Simulation summary

formula  symmetry  theory  remark  result
tetragonal NaMg4V3O12  I-42d  DFT (r2SCAN)  -  ΔE_hull 0.0 meV per atom; cohesive energy (E_coh) 5.60 eV per atom; volumetric mass density 3.41 g/cm^3
cubic Sr7CaTi8O24  Pm-3m  DFT (r2SCAN)  -  average Bader volume per Sr atom 15.5 Å3; average Bader volume per Ca atom 12.4 Å3; average Bader volume per Ti atom 6.6 Å3; average Bader volume per O atom 12.5 Å3
tetragonal Mn6RuIr  P4/m  DFT (r2SCAN)  -  Mn 3d projected DOS at the Fermi level (states/eV per Mn atom) 0.49; Ru 4d projected DOS at the Fermi level (states/eV per Ru atom) 0.50; Ir 5d projected DOS at the Fermi level (states/eV per Ir atom) 0.29
CaHfF6  Fm-3m  DFT (r2SCAN)  -  cohesive energy with SOC 5.81 eV per atom
Mg5Au3  I4/mcm  DFT (r2SCAN)  -  CIE L* 90; a* 2; CIELAB yellow-blue coordinate b* 0.00; chroma C* 2
C10H10MnN8O6  P-1  r2SCAN+rVV10  -  electron effective mass at 11° from the a axis 1.3 mₑ; me* (6° from [1−1−1]) 2.7 mₑ; me* (10° from [1−11]) 7.3 mₑ
monoclinic Ag3RuBr7  Cm  r2SCAN+rVV10  -  Ag 4d projected DOS at the Fermi level (states/eV per Ag atom) 0.067; Ru 4d projected DOS at the Fermi level (states/eV per Ru atom) 0.43; Br 4p projected DOS at the Fermi level (states/eV per Br atom) 0.078
orthorhombic Sc3Nb  Pmm2  DFT (r2SCAN)  metallic, and in good metals electrons carry most of the heat  ratio of bulk to shear moduli (K/G) 2.09; P-wave velocity VP 5.49 km/s; transverse wave speed cT 2.96 km/s; average acoustic velocity 3.31 km/s; θD 350 K; minimum lattice thermal conductivity 0.80 W m-1 K-1
Y2PdAl8  P4/mmm  DFT (r2SCAN)  -  ωp 4.89 eV; RMS Fermi velocity 7.78 ×10⁵ m/s; bulk resistivity × electron mean free path 17.0 ×10⁻¹⁶ Ω m²; lowest plasma frequency ωp 3.05 eV; maximum plasma frequency 5.58 eV; best-axis ρλ 13.5 ×10⁻¹⁶ Ω m²
Ni2InSeS2  Cc  DFT (r2SCAN)  -  elastic stiffness constant C44 17.7 GPa; elastic stiffness constant C55 18.4 GPa; elastic stiffness constant C66 32.5 GPa; elastic stiffness constant C15 9.0 GPa; elastic stiffness constant C25 -5.7 GPa; elastic stiffness constant C35 13.0 GPa
trigonal Sr3Fe2MoO9  P-3m1  r2SCAN+U shifted to the HSE06 gap  -  n(0) 2.26; optical dielectric constant 5.10; RI at 589 nm 2.38; birefringence in the long-wavelength limit 0.009; birefringence value (Δn) at λ = 589 nm 0.010; Abbe's number 13
orthorhombic Fe2CoAl  Immm  DFT (r2SCAN)  -  ωp 6.01 eV; RMS Fermi velocity 5.38 ×10⁵ m/s; bulk resistivity × electron mean free path 8.79 ×10⁻¹⁶ Ω m²; lowest plasma frequency ωp 5.62 eV; maximum plasma frequency 6.34 eV; best-axis ρλ 7.20 ×10⁻¹⁶ Ω m²